According to r2SCAN+rVV10, Zr(NMe2)4 adsorbed on hydroxylated rutile SnO2(110), with 4.7 terminal OH and 4.7 bridging OH per nm² (adsorbed without dissociation, 0.78/nm²) (remark: the gap nearly closes, so it's sensitive to the cell and method; at best metastable, as a reacted form is lower in r2SCAN+rVV10) has a shortest interfacial Zr-O bond, adsorbate Zr to substrate O of 2.27 Å, a minimum H-bond length, surface O-H···N (H···acceptor distance) of 2.00 Å, a largest Zr-N bond length change, adsorbed minus free molecule of 0.139 Å and a largest C-N bond length change, adsorbed minus free molecule of -0.012 Å.